Computed values

tetragonal rutile SnO₂, F_O–Zn_Sn complex, charge 0, spin 1/2, about Cs symmetry, nucleus: Sn with 6 O at 2.03 to 2.09 Å, 4.8 Å from the atom with the most spin, mean of 2 alike | DD-PBE0 on HSE06 geometries (remark: the isotropic part lacks core polarization) | a_iso(¹¹⁹Sn) 13.0 MHz | A_dip(¹¹⁹Sn) (A∥ = A_iso + 2A_dip) -1.02 MHz
α-quartz SiO₂, Sn_Si–Liᵢ complex, charge 0, spin 1/2, about C1 symmetry, nucleus: Sn with 4 O at 1.96 to 2.11 Å, part of the defect and with the most spin | HSE (remark: the isotropic part lacks core polarization) | a_iso(¹¹⁹Sn) -15490 MHz | A_dip(¹¹⁹Sn) (A∥ = A_iso + 2A_dip) -212 MHz
diamond cubic Si [Fd-3m], Au on Si's site next to Sn on Si's site, charge +1, spin 1, about C3v symmetry, nucleus: Sn with 3 Si at 2.54 Å and 1 Au at 2.70 Å, part of the defect, 2.7 Å from the atom with the most spin | HSE (remark: the ground state is unsure; rough, as it's sensitive to the k-mesh; the isotropic part lacks core polarization) | a_iso(¹¹⁹Sn) 57.9 MHz | A_dip(¹¹⁹Sn) (A∥ = A_iso + 2A_dip) 4.72 MHz
C [Fd-3m], Al on C's site next to Sn on C's site, charge 0, spin 1/2, about Cs symmetry, nucleus: Sn with 6 C at 1.95 to 2.42 Å and 1 Al at 2.32 Å, part of the defect, 2.13 Å from the atom with the most spin | DD-PBE0 on HSE06 geometries (remark: the isotropic part lacks core polarization) | a_iso(¹¹⁹Sn) -354 MHz | A_dip(¹¹⁹Sn) (A∥ = A_iso + 2A_dip) -30.9 MHz